Simulation summary

MoLiP2O7 (C2)
functional: r²SCAN+U
total magnetic moment per atom: 0.00 μB per atom

PbMgCa (F-43m)
functional: r2SCAN meta-GGA
total magnetic moment per atom: 0.00 μB per atom

Na2TiN2 (P42/mcm)
functional: HSEsol
total magnetic moment per atom: 0.00 μB per atom

ScHS (P-6m2)
functional: r2SCAN meta-GGA
total magnetic moment per atom: 0.00 μB per atom

antifluorite Na2Se (Fm-3m)
functional: GGA-PBE
total magnetic moment per atom: 0.00 μB per atom

TiLiP2S6 (C2)
functional: r²SCAN+rVV10
total magnetic moment per atom: 0.00 μB per atom

CoCuLu2O6 (P21/c)
functional: r2SCAN meta-GGA
total magnetic moment per atom: 0.20 μB per atom

ordered Cs0.5K0.5NiF3 (P4/mmm)
functional: r2SCAN meta-GGA
total magnetic moment per atom: 0.00 μB per atom

Ga2LiBr6Cl (P21)
functional: r²SCAN+rVV10
total magnetic moment per atom: 0.00 μB per atom

Ti2In2O5 (C2/m)
functional: HSE06 hybrid DFT
total magnetic moment per atom: 0.00 μB per atom

SnPtI6 (P42/mcm)
functional: r²SCAN+rVV10
total magnetic moment per atom: 0.00 μB per atom

T-CuLa2O4 (I4/mmm)
functional: r²SCAN+rVV10
total magnetic moment per atom: 0.00 μB per atom

SnMgNa2 (P63/mmc)
functional: r2SCAN meta-GGA
total magnetic moment per atom: 0.00 μB per atom

WFeHg2O6 (Imm2)
functional: r²SCAN+U
total magnetic moment per atom: 0.00 μB per atom

VCrO4 (I41md)
functional: r²SCAN+U
total magnetic moment per atom: 0.50 μB per atom

CrMgK2F6 (P42/mmc)
functional: r²SCAN+U
total magnetic moment per atom: 0.40 μB per atom